Calculated properties

When MnFe (Pm-3m) is calculated with PET-OMat-S (machine-learned potential), the formation energy is 0.1 eV/atom.
When Pb2Cd2SSe3 (Cm) (at a pressure of 4.5 GPa) is calculated with PBEsol, the theoretical smallest direct gap is 0.685 eV.
When C2H5N3O3 (Cc) is calculated with HSE06+D3(BJ), the electron effective mass is 2.05 m_e.
When NpRh2Ge2 (I4/mmm) is calculated with r²SCAN, the magnetic moment is 0.9 μB/atom.
We ran PET-OMat-S (machine-learned potential) on ordered Fe5Al0.5Ga2.5 (Immm) and found that its bulk modulus is 118 GPa.
We ran HSE06 on Fe3GaC2 (P63/mmc) (remark: doubtful) and found that its formation energy is 0.5 eV/atom.
We ran HSEsol on MgNi2O4 (Fd-3m) and found that its magnetic moment is 0.3 μB/atom.
When BaSrCa4P2Bi2 (P4mm) (ordered P4mm structure with 0% unlike-atom pairs) is calculated with HSE06, the density is 3.892 g/cm³ and the mean distance to the nearest neighbour is 2.926 Å.